First-principles data

According to HSE06, the (11-20) AgAuPdSn surface (P3m1, No. 156) (4.6 Å thick) (remark: doubtful) has a density of states within about 0.2 eV of the Fermi energy of 0.301 states/eV per atom.
At the TASK level, MoCr (Cmmm, No. 65) shows a density of states within about 0.2 eV of the Fermi energy of 0.657 states/eV per atom and an average band velocity magnitude at E$_{F}$ of 6.348 10⁵ m/s.
At the PBEsol level, the (110) La$_{5}$As$_{4}$S surface (I4/mmm, No. 139) (6.1 Å thick) shows a density of states within about 0.2 eV of the Fermi energy of 0.325 states/eV per atom.
According to HSE06, the (110) Ta$_{5}$W$_{4}$Al surface (P4/mmm, No. 123) (9.2 Å thick) (remark: doubtful) has a density of states within about 0.2 eV of the Fermi energy of 0.521 states/eV per atom.
According to LDA, the (110) surface of MgAgBi (F-43m) (16.4 Å film) has a density of states within about 0.2 eV of the Fermi energy of 0.220 states/eV per atom.
According to PBEsol, a (10-11) film of MgPd6Ga8 (about 12 Å thick (on the ordered crystal's own axes), with Al for the outermost Ga) has a density of states within about 0.2 eV of the Fermi energy of 0.303 states/eV per atom.
At the PBEsol+SOC level, the (10-10) GdPdIn surface (P-62m, No. 189) (6.6 Å thick) shows a density of states within about 0.2 eV of the Fermi energy of 1.669 states/eV per atom, a largest single-site spin moment (m$_{max}$) of 6.781 μ_B and a maximum absolute site-resolved orbital moment m$_{orb}$ of 0.257 μ_B.
According to r²SCAN, Ba$_{2}$SrGa (P4/mmm, No. 123) has a density of states within about 0.2 eV of the Fermi energy of 0.781 states/eV per atom and an average band velocity magnitude at E$_{F}$ of 3.454 10⁵ m/s.
According to PBEsol, Hf$_{4}$AuZnC$_{2}$ (P-6m2, No. 187) has a density of states within about 0.2 eV of the Fermi energy of 0.605 states/eV per atom, an isotropic shear modulus μ (Hill approximation) of 76.45 GPa, a Young's modulus E in the Hill approximation of 195.8 GPa, a second-order elastic constant C$_{11}$ of 278.6 GPa, a second-order elastic constant C$_{12}$ of 96.95 GPa and a second-order elastic constant C$_{13}$ of 84.98 GPa.
According to vdW-DF-C09, the (100) Ir$_{3}$Cu$_{4}$Al$_{3}$ surface (P2/m, No. 10) (11.3 Å thick) has a density of states within about 0.2 eV of the Fermi energy of 0.454 states/eV per atom.
According to mBEEF, the (110) Ti$_{2}$MoAu surface (P4/mmm, No. 123) (11.3 Å thick) has a density of states within about 0.2 eV of the Fermi energy of 0.799 states/eV per atom.
According to PBEsol, the (100) surface of SrPt2ZnGe (I-4m2) (10.8 Å film) has a density of states within about 0.2 eV of the Fermi energy of 0.481 states/eV per atom.
According to optB88-vdW, the (11-20) Ba$_{6}$IrPt surface (R-3, No. 148) (11.4 Å thick) has a density of states within about 0.2 eV of the Fermi energy of 0.851 states/eV per atom.
At the MGGAC level, TaW4 (I4/m) shows a density of states within about 0.2 eV of the Fermi energy of 0.345 states/eV per atom.
At the rev-vdW-DF2 level, the (001) AgCu$_{4}$ surface (C2/m, No. 12) (8.2 Å thick) (remark: doubtful) shows a density of states within about 0.2 eV of the Fermi energy of 0.362 states/eV per atom.
At the r²SCAN level, the (100) RhAg$_{2}$Zn$_{5}$ surface (I4/mmm, No. 139) (5.9 Å thick) (remark: doubtful) shows a density of states within about 0.2 eV of the Fermi energy of 0.338 states/eV per atom.
At the HSE06 level, the (010) surface of NiGeP3 (Cc) (21.1 Å film) shows a density of states within about 0.2 eV of the Fermi energy of 0.219 states/eV per atom.
According to optB88-vdW, the (101) Hf$_{2}$AgZn$_{2}$ surface (P4/mbm, No. 127) (10.2 Å thick) has a density of states within about 0.2 eV of the Fermi energy of 0.816 states/eV per atom.
According to r2SCAN+SOC, the (11-20) ZrAuIn surface (P6$_{3}$mc, No. 186) (6.9 Å thick) has a density of states within about 0.2 eV of the Fermi energy of 0.866 states/eV per atom.
According to r2SCAN+SOC, the (100) Y$_{3}$CTe surface (Cmcm, No. 63) (7.6 Å thick) (remark: doubtful: the average over energy may be far from the value at the Fermi level itself, and can even change the other way) has a density of states within about 0.2 eV of the Fermi energy of 0.492 states/eV per atom.
At the r²SCAN level, the (110) CuAl$_{5}$ surface (Pmmm, No. 47) (6.7 Å thick) shows a density of states within about 0.2 eV of the Fermi energy of 0.453 states/eV per atom.
According to r²SCAN, the (110) CaHfNi$_{2}$ surface (P4/mmm, No. 123) (6.8 Å thick) has a density of states within about 0.2 eV of the Fermi energy of 0.637 states/eV per atom.
At the HSE06 level, the (11-20) Ni$_{3}$CuAl$_{3}$ surface (R3m, No. 160) (6.7 Å thick) shows a density of states within about 0.2 eV of the Fermi energy of 0.436 states/eV per atom.
At the vdW-DF2 level, the (100) surface of Ca6AuAg (I4/mmm) (13.0 Å film) shows a density of states within about 0.2 eV of the Fermi energy of 0.972 states/eV per atom.
According to N12, the (110) RuCuZn$_{2}$ surface (Fm-3m, No. 225) (4.2 Å thick) has a density of states within about 0.2 eV of the Fermi energy of 0.637 states/eV per atom.
At the HSE06 level, a film with its surfaces parallel to the (010) planes of La$_{3}$RuSn (thickness t ≈ 7 Å (ordered-cell indices), Lu substitution at the outermost La sites) shows a density of states within about 0.2 eV of the Fermi energy of 0.755 states/eV per atom.
At the HSE06 level, the (100) ditantalum silicide surface (I4/mcm, No. 140) (6.1 Å thick) shows a density of states within about 0.2 eV of the Fermi energy of 1.067 states/eV per atom.
At the HSE06 level, Au$_{3}$Bi$_{5}$Sb (P31m, No. 157) shows a density of states within about 0.2 eV of the Fermi energy of 0.409 states/eV per atom.
At the r2SCAN+SOC level, Rh$_{2}$Au$_{3}$Zn$_{4}$ (P-3m1, No. 164) shows a density of states within about 0.2 eV of the Fermi energy of 0.250 states/eV per atom.
At the r²SCAN level, RhPtGe2 (Pmn21) shows a density of states within about 0.2 eV of the Fermi energy of 0.165 states/eV per atom.
At the SCAN+rVV10 level, CrWCN (P3m1) shows a density of states within about 0.2 eV of the Fermi energy of 0.522 states/eV per atom and an average band velocity magnitude at E$_{F}$ of 3.521 10⁵ m/s.
At the HSE06 level, the (101) Ba$_{3}$Mg$_{2}$Zn surface (P4/mmm, No. 123) (11.7 Å thick) shows a density of states within about 0.2 eV of the Fermi energy of 0.892 states/eV per atom.